m-ZrO2 (011) slab in vacuum (P21/c, 8 cation layers), -1.5% equibiaxial strain, adsorbate-free
functional: r²SCAN on r²SCAN+rVV10 geometries
remark: not checked against measurements
E_surf (mean of both faces, relative to the equally strained crystal): 1.59 J m-2
E_rel (ref. bulk m-phase, P21/c, at zero strain): 479.2 meV per cation
relative energy of the identically strained bulk counterpart (unstrained monoclinic P21/c bulk taken as zero): 22.3 meV per cation
abs. face-to-face vacuum-level offset: 0.00 eV

slab model of the orthorhombic Pca21 HfO2 (010) surface (free-standing, 6 cation layers), polar axis along c, 2 H2O adsorbed on each surface per 26 Å² cell
functional: one-shot HSE06 on r²SCAN+rVV10 orbitals and geometries
remark: the same calculation in r2SCAN+rVV10 missed its lab check
E_surf (mean of both faces, relative to the crystal and free H2O at 0 K): -0.07 J m-2
ΔE_ads per H2O vs. the bare slab (exothermic if negative): -1.643 eV

freestanding (101)-oriented tetragonal Hf0.5Zr0.5O2 (P42/nmc) thin film with a thickness of 5 cation layers, clean (1×2) surface unit cell, Hf planes alternating with Zr planes, indexed to a 3.6 × 3.6 × 5.2 Å bulk cell
functional: PBEsol on r²SCAN+rVV10 geometries
remark: not checked against measurements
E_surf (mean of both faces): 1.19 J m-2
ΔE_tot w.r.t. the bulk P21/c phase: 441.6 meV per cation
parent-crystal ΔE vs. bulk monoclinic (P21/c): 106.6 meV per cation
abs. face-to-face vacuum-level offset: 0.03 eV